First-principles data

crystal & system & method & remark & result \\
\hline
Pca2_1 HfO2 (111) slab in vacuum (10 cation layers) & uncapped clean surfaces, c-axis polar & r²SCAN+rVV10 & not checked against measurements & average metal–oxygen bond distance for O bonded to 2 cations at the positively poled surface 2.04 Å; mean net Bader charge of O coordinated to 2 metal atoms at the positive polar face -1.31 e; average metal–oxygen bond distance for O bonded to 3 cations at the positively poled surface 2.14 Å; mean net Bader charge of O coordinated to 3 metal atoms at the positive polar face -1.34 e; average metal–oxygen bond distance for O bonded to 4 cations at the positively poled surface 2.17 Å; mean net Bader charge of O coordinated to 4 metal atoms at the positive polar face -1.34 e \\
Pca2_1 ZrO2 (111) slab in vacuum (5 cation layers) & polar axis along c, 4 H2O adsorbed on each surface per 46 Å² cell & r²SCAN+rVV10 & not checked against measurements & average bond length of 2-fold coordinated O at the negative polar surface 2.03 Å; ⟨q_Bader⟩ of O bound to 2 cations at the P− face -1.29 e \\
Pca2_1 Hf0.5Zr0.5O2 (010) slab in vacuum (6 cation layers) & pristine surfaces, 1×2 lateral cell, c-axis polarization, Hf and Zr occupying alternate cation planes & r²SCAN+rVV10 & not checked against measurements; it may have no barrier to the lower form; only metastable & mean bond length of oxygen with 2 cation neighbours on the face of lower vacuum level E_vac 1.98 Å; average Bader charge of O bonded to 2 cations at the surface with the lower vacuum level -1.23 e; mean bond length of oxygen with 4 cation neighbours on the face of lower vacuum level E_vac 2.23 Å; average Bader charge of O bonded to 4 cations at the surface with the lower vacuum level -1.37 e \\